According to transition-state theory on HSE06-D3(BJ)//r2SCAN+rVV10 with a ωB97M-V cluster correction, the etch step (*C)2(*CH)CH + H2O(g) → (*C)2CH(OH) + *CH2 (H2O breaking the C-C dimer bond) on diamond(100)-(2×1), with one H on each dimer atom (1.01 nm² cell) (remark: r2SCAN+rVV10 missed its lab check on barriers; the saddle may be that of another motion) has a log₁₀ of the barrier-crossing rate (s⁻¹ per free site) from the gas phase at 25 °C and 1 Torr of -60.2, a log₁₀ of the barrier-crossing rate (s⁻¹ per free site) from the gas phase at 250 °C and 1 Torr of -32.6, a log₁₀ of the barrier-crossing rate (s⁻¹ per free site) from the gas phase at 600 °C and 1 Torr of -17.7 and a log base 10 of the per-second reaction rate constant of the adsorbed species at 25 °C of -53.7.
According to B3LYP-D4/C-PCM, the first transition state in the aqueous cleavage of the Si-O bond of Si(OH)3-OH by HF (4 further explicit waters, etchant at 1 mol/L, associative path; at this point: Si-F forms) has a r(Si–O_leaving) of 1.661 Å, a magnitude of the imaginary wavenumber of 181 cm-1, an incipient Si–F bond length of 2.262 Å and an attack angle relative to the bond to the leaving group of 176 degrees.
According to DD-PBE0 on HSE06 geometries, Bi substituting for Si (BiSi) in beta-silicon nitride (charge 0, spin 1/2, about Cs symmetry, nucleus: Si with 4 N at 1.67 to 1.75 Å, 1.67 Å from the atom with the most spin, mean of 2 alike) (remark: this charge is never the stable one) has a site spin magnetisation (Voronoi-cell integration) of 0.005 electrons.
At the HSE06 on r2SCAN geometries level, an O atom (bonded to 1 In, 2 Ga and 1 Zn; 3.71 Å from the defect) at interstitial H (charge +1; as a hydroxyl; nearest metals Ga at 2.4 Å, Ga at 2.5 Å, Ga at 2.5 Å, Zn at 2.6 Å and In at 3.1 Å) in amorphous In-Ga-Zn oxide (In:Ga:Zn = 1:3:2) (remark: such values missed their lab check; a learned potential made the glass) shows a ¹⁷O quadrupole coupling C_Q (eQV_zz/h) of -2.56 MHz.
According to rev-vdW-DF2, the reaction Ru(dmbd)(CO)3* → Ru(dmbd)(CO)2* + CO* on Al-terminated RuAl(100) precovered with 14.9 Al per nm² (1.61 nm² cell, dmbd: 2,3-dimethylbutadiene) (remark: this method missed its lab check on clean surfaces' barriers; the saddle has no imaginary mode on a rigid slab; the surface itself rearranges; the layer is metastable; the saddle is mainly another motion than the bond's breaking) has an apparent activation barrier, referenced to the gas-phase reactant of -1.32 eV and a TS energy shift, covered minus clean surface, gas-referenced of -0.76 eV.
According to LAK with a full core hole on r2SCAN geometries, an O atom (neighbours Ga at 1.84 Å (which has 5 O), In at 2.03 Å (5 O), In at 2.15 Å (6 O)) in amorphous In-Ga-Zn oxide (In:Ga:Zn = 3:2:1) (defect-free, quenched sample 4, 1 eV broadening, energy scale calibrated to ZnO's measured peak) (remark: not checked against measurements; a learned potential made the glass) has a maximum cross-section σ_max of the 1st of 2 O K-edge absorption peaks of 0.79 Mb and a peak absorption cross section at the oxygen K edge (2nd peak out of 2) of 1.15 Mb.
At the r2SCAN+rVV10 level, the reaction Si-O + NH3 → Si-NH2 + H-O of one molecule with one Si-O bond in amorphous SiO2 (densified) (representative scissile bond of 1.62 Å, attacked Si center 4-fold coordinated by O, departing O 2-fold by Si with a bond angle of 125°) (remark: this method missed its lab check on reaction energies; the glass is a bond-switching model; other bonds change too) shows an E(product) − E(empty glass) − E(free molecule) of 1.26 eV.
At the r²SCAN level, an O atom (bonded to 3 In; 3.94 Å from the defect) at interstitial H (charge +1; as a hydroxyl; nearest metals Ga at 2.5 Å, In at 2.6 Å, In at 2.9 Å, In at 3.0 Å and In at 3.1 Å) in amorphous In-Ga oxide (In:Ga = 3:1) (remark: not checked against measurements; a learned potential made the glass; without the cell's charged background, about 0.2 eV higher per unit of positive charge; with the core hole its sign may differ) shows an initial-state O 1s core-level binding energy shift relative to the O average in the defect-free film of 0.10 eV and an initial-state ΔBE(O 1s) vs. the same atom without the defect of 0.05 eV.